{"compound": "non-crystalline In–Ga–Zn oxide with [In]:[Ga]:[Zn] = 3:1:2", "system": "O atom (bonded to 3 In and 1 Zn; 3.32 Å from the defect) at interstitial H (charge -1; as a hydroxyl; nearest metals In at 2.7 Å, In at 2.8 Å, In at 2.8 Å, Ga at 2.9 Å and Zn at 3.3 Å)", "method": "r2SCAN", "remark": "such values missed their lab check; a learned potential made the glass; it may ionize in a larger cell; metals trap two of the electrons, and in HSE06 such forms are almost never as stable as charge +1", "C_Q (e²qQ/h) of ¹⁷O [MHz]": 1.93, "EFG asymmetry parameter η": 0.77}
{"compound": "gaseous Co(O2CH)2", "system": "name: bis(formato)cobalt", "method": "ωB97X-D3(BJ)", "Co–O distance (center to ligand) [angstrom]": 2.035, "smallest angle between two Co–O bonds at the same Co atom [deg]": 65, "largest O–Co–O bond angle [deg]": 136}
{"compound": "isolated system of one neutral helium atom and one neutral nickel atom", "system": "lowest-energy state found, with respect to the isolated atoms", "method": "scalar-relativistic ωB97M-V", "remark": "not checked against measurements", "potential energy of interaction with the atoms 0.05 Å apart [eV]": 11066.9, "potential energy of interaction with the atoms 0.07 Å apart [eV]": 6964.2, "potential energy of interaction with the atoms 0.1 Å apart [eV]": 4096.9, "potential energy of interaction with the atoms 0.125 Å apart [eV]": 2874.9, "potential energy of interaction with the atoms 0.15 Å apart [eV]": 2114.9, "potential energy of interaction with the atoms 0.2 Å apart [eV]": 1235.2}
{"compound": "α-Al2O3", "space_group": "R-3c", "system": "Sb-on-Al substitution", "method": "HSE06", "minimum Sb–O interatomic distance in charge state -2 [angstrom]": 2.08, "antimony displacement from the lattice site in the -2 charge state [angstrom]": 0.76, "minimum Sb–O interatomic distance in charge state -4 [angstrom]": 2.08, "antimony displacement from the lattice site in the -4 charge state [angstrom]": 0.97}
{"compound": "zincblende Al0.75Sc0.25N with 8.33% of the cations replaced by Zn and 8.33% of the anions by O", "system": "relaxed lattice parameters and positions (zero stress), one Al32Sc12Zn4N44O4 SQS, no configurational averaging", "method": "r2SCAN+rVV10", "remark": "the same calculation in HSE06 missed its lab check", "theoretical band-gap energy (counting any defect levels) [eV]": 3.06}
{"compound": "AlN(0001) with 3/4 ML NH2 and 1/4 ML NH3 on the top-layer Al atoms", "system": "tetrakis(tert-butoxo)hafnium adsorbed, A = 1.00 nm² per cell", "method": "transition-state theory on r2SCAN+rVV10", "remark": "not checked against measurements; crowded by its periodic images; the polar slab has an unscreened field", "Arrhenius parameter Ea of molecular desorption at 250 °C [eV]": 1.04, "log10 of the prefactor of molecular desorption in s⁻¹ at 250 °C": 19.4, "base-10 logarithm of the rate constant for desorption of the intact molecule in s⁻¹ at 150 °C": 6.9, "base-10 logarithm of the rate constant for desorption of the intact molecule in s⁻¹ at 250 °C": 9.3, "base-10 logarithm of the rate constant for desorption of the intact molecule in s⁻¹ at 350 °C": 10.9, "base-10 logarithm of the rate constant for desorption of the intact molecule in s⁻¹ at 450 °C": 12.1}
{"compound": "an isolated pair of neutral Ni and Os atoms", "system": "lowest electronic state found, spin-unrestricted", "method": "scalar-relativistic r2SCAN", "expectation value of S² at a separation of 0.8 Å": 2.10, "expectation value of S² at a separation of 0.9 Å": 2.16, "expectation value of S² at a separation of 1 Å": 2.20, "expectation value of S² at a separation of 1.1 Å": 2.20, "expectation value of S² at a separation of 1.2 Å": 2.17, "expectation value of S² at a separation of 1.3 Å": 2.11}
{"compound": "rearranged form of amorphous SiO2 with F", "system": "recoil ejection of F from the surface, F knocked outward at 0° to the surface normal, no atom higher, 1 F-Si bond to the substrate, 1.45 nm² supercell at 0 K", "method": "r2SCAN+rVV10 on r2SCAN geometries", "remark": "not checked against measurements; a learned potential made the glass", "vertical dissociation energy for removing a neutral fluorine atom at fixed geometry [eV]": 7.12}
{"compound": "InP (F-43m) with Si on 1.56% of the P sites (3.1×10²⁰ cm⁻³)", "system": "periodic array of neutral dopants, at the undoped r2SCAN+rVV10 lattice, no spin-orbit coupling", "method": "LAK on r2SCAN geometries", "remark": "the same calculation in HSE06 missed its lab check", "rigid-band blue shift of the absorption edge of the undoped host at the same hole density [eV]": 0.209, "optical effective mass of the undoped host at the same hole concentration in the rigid-band approximation [mₑ]": 0.537, "unscreened plasmon energy of the undoped host at matched hole density in the rigid-band approximation (RBA) [eV]": 0.887}
{"compound": "TiN (100), bare", "system": "reaction SiH3(NSi2H6) → SiH2(NSi2H6)* + H*, 1.16 nm² periodic slab, gas held at 10 Pa", "method": "transition-state theory on optB88-vdW//r2SCAN+rVV10", "remark": "r2SCAN+rVV10 missed its lab check on sticking probabilities; assumes that the H is carried off; with estimated vibrations", "log10 of the site-normalized net reaction rate in s⁻¹ at 150 °C, with competing channels neglected": 2.5, "log10 of the site-normalized net reaction rate in s⁻¹ at 250 °C, with competing channels neglected": 3.0, "log10 of the site-normalized net reaction rate in s⁻¹ at 350 °C, with competing channels neglected": 2.1, "log10 of the site-normalized net reaction rate in s⁻¹ at 450 °C, with competing channels neglected": 1.5}
{"compound": "an adlayer of NH2 on Si-terminated PtSi(011) (axes b < a < c)", "system": "1.58 nm² cell", "method": "RPBE//rev-vdW-DF2", "remark": "not checked against measurements; the surface itself rearranges; lies above a mixture of thinner and denser layers in rev-vdW-DF2", "adsorbate formation energy averaged over the layer, 7.0 nm⁻², with chemical potentials set by NH3(g) and H2(g) [eV]": -0.42, "adsorbate formation energy averaged over the layer, 7.6 nm⁻², with chemical potentials set by NH3(g) and H2(g) [eV]": -0.37}
{"compound": "GaAs", "space_group": "F-43m", "system": "Ga vacancy at the Ga core of the 90° Shockley partial, Burgers vector 1/6⟨112⟩, line along ⟨110⟩, glide plane (111), core structure: glide set, with the double-period reconstruction, one defect per 16.0 Å of line", "method": "r2SCAN", "remark": "not checked against measurements", "(+1/-1) transition level above the bulk valence band maximum for the defect in bulk material [eV]": 0.19, "(-1/-2) transition level above the bulk valence band maximum for the defect in bulk material [eV]": 0.30, "(-2/-3) transition level above the bulk valence band maximum for the defect in bulk material [eV]": 0.53}
{"compound": "thermal Ru ALD on the Ru(0001) surface with bis(cyclopentadienyl)ruthenium as precursor and O2 followed by CH3OH as co-reactants", "system": "doses: 10 Pa for 2 s then 100 Pa for 10 s then 100 Pa for 10 s, with 5 s purges", "method": "a mean-field microkinetic model on r2SCAN+rVV10//rev-vdW-DF2 (worse than guessing on published processes)", "remark": "this model missed its lab check; the model has no sink for the precursor's carbon, so any that stays limits growth; no growth of Ru, with solid RuO2 favoured; that may be false, as this functional puts deposition too far uphill", "net GPC (Ru, 100 °C) [atoms/nm²]": 0.00, "net GPC (Ru, 200 °C) [atoms/nm²]": 0.00}
{"compound": "GaMe3 adsorbed on Si0.5Ge0.5(100)-(2×1), with one Cl on each dimer atom", "system": "coverage 0.82 per nm², reacted: split into GaC2H6Cl (with Cl from the surface, on Cl) and CH3 (on Ge), 1 Ga-C bond opened", "method": "RPBE-D3//r2SCAN+rVV10", "remark": "not checked against measurements; one random arrangement of the alloy; other products may be lower", "reactive adsorption energy from the gas (negative if exothermic) [eV]": -0.96}
{"compound": "gas-phase reaction Sb(SiMe3)3 + NH3 → Sb(SiMe3)2(NH2) + SiHMe3", "method": "transition-state theory on ωB97M(2)//PBE0-D3(BJ)", "remark": "not checked against measurements; the barrier from the reactants' complex may be much higher", "log10 of the pseudo-first-order rate constant in s⁻¹ at 100 Pa of co-reactant and 200 °C": -24.5, "log10 of the pseudo-first-order rate constant in s⁻¹ at 100 Pa of co-reactant and 300 °C": -19.7, "log10 of the pseudo-first-order rate constant in s⁻¹ at 100 Pa of co-reactant and 400 °C": -16.4}
{"compound": "the reaction SiF2I* → SiF2* + I* on Ni-terminated δ-Ni2Si(100) (axes b < a < c)", "method": "harmonic transition-state theory on optB88-vdW//rev-vdW-DF2", "remark": "the same calculation in rev-vdW-DF2 missed its lab check on barriers; a bond is so stretched that an adsorbate may be little more than its pieces", "log₁₀ of the forward rate constant kf (s⁻¹) at 200 °C": 10.6, "log₁₀ of the forward rate constant kf (s⁻¹) at 300 °C": 10.9, "log₁₀ of the forward rate constant kf (s⁻¹) at 400 °C": 11.2}
{"compound": "the aqueous cleavage of the W-O bond of WO2(OH)-OWO2OH (a cluster model of WO3) by OH⁻", "system": "6 further explicit waters, etchant at 1 mol/L, hydrolysis", "method": "PBE0-D3(BJ)/SMD//B3LYP-D4", "remark": "this method missed its lab check; the metal has fewer neighbors than in many solids, so may react far more easily than its film; the metal may hold too few waters; ωB97M-V's barriers on metals are below measured ones; forms with a further bridge, which can be much lower, were left out", "activation free energy at 25 °C (largest rise from the reactants or any earlier minimum) [kJ mol⁻¹]": 13.5, "log10 of the reaction rate per bond in 1/s from the Eyring equation at 25 °C with 1 M etchant": 10.4}
{"compound": "Ca-Si co-doped h-BN-like AlN (8.33% Ca, 8.33% Si of cation sites), constrained to be planar", "system": "on a wurtzite-phase (0001) template at -2% epitaxial strain, single quasirandom Al40Ca4Si4N48 supercell", "method": "HSE06 on r2SCAN+rVV10 geometries", "remark": "not checked against measurements", "energy relative to the wurtzite film [meV per formula unit]": 626.4}
{"compound": "NH2/H-terminated GaN(10-10) (one NH2 per surface Ga, one H per surface N)", "system": "reaction N-GaMe2* + NH2 → N-GaMe(CH2)* + NH3 (hydrogen abstraction by a radical; following N-H* + GaMe3 → N-GaMe2* + CH4; the grafted Ga is bonded to one N and one NH2 of the surface), in-plane supercell area of 0.99 nm²", "method": "transition-state theory on r2SCAN+rVV10", "remark": "not checked against measurements", "decadic logarithm of the unimolecular rate constant (s⁻¹) for reaction of the adsorbed complex at 300 °C": 9.7, "decadic logarithm of the unimolecular rate constant (s⁻¹) for reaction of the adsorbed complex at 400 °C": 9.8}
{"compound": "NH3 on the fluorinated (0001) surface of wurtzite ZnO, bridging F density 5.6 nm⁻²", "system": "molecular adsorption, coverage 0.92 nm⁻²", "method": "r2SCAN+rVV10", "remark": "the slab has an unscreened polarization field; a bond of the surface opens", "length of the shortest adsorbate-to-surface N-Zn bond [angstrom]": 2.07, "minimum H-bond length, adsorbate N-H···F (H···acceptor distance) [angstrom]": 1.94, "largest-magnitude change in N-H bond length on adsorption (signed) [angstrom]": 0.014}
{"compound": "SiH3SiH2SiH2* → SiH2SiH2* + SiH3* step on the Si-terminated ZrSi2(021) slab (bulk axes ordered c < a < b)", "method": "RPBE//rev-vdW-DF2", "remark": "not checked against measurements", "surface reaction energy ΔE, each adsorbate in its own cell [eV]": -1.46}
{"compound": "a-Zn2SiO4", "system": "reaction Zn-O + H2O → Zn-OH + H-O of one molecule with one Zn-O bond, mean of representative bonds, n = 3", "method": "r2SCAN+rVV10", "remark": "this method missed its lab check on reaction energies; a learned potential made the glass; the search is unsure in glasses with a metal; many such bonds gave no path; at some sites the attacked bond doesn't fully break; at some sites it includes a lasting rearrangement of the glass", "reaction energy relative to the gas-phase molecule and the pristine glass (negative = exothermic) [eV]": 0.26}
{"compound": "aqueous cleavage of the Si-H bond of Si(OH)-H on an edge of a ten-atom cage cut from silicon and capped with H, as on a (100) face (a cluster model of silicon) by HF", "system": "3 additional explicit water molecules, 1 M etchant, associative pathway, not the lowest path found", "method": "ωB97M-V/C-PCM//B3LYP-D4", "remark": "this method missed its lab check", "activation free energy at 25 °C (largest rise from the reactants or any earlier minimum) [kJ mol⁻¹]": 85.4}
{"compound": "SiH4 adsorbed on fluorinated hexagonal La2O3(0001), with 15.0 F per nm²", "system": "molecular adsorption, coverage 0.83 nm⁻²", "method": "r2SCAN+rVV10", "remark": "not checked against measurements; one of several forms of this termination; the surface is metastable, as it has a lower form", "binding energy to the surface (negative if bound) [eV]": -0.31}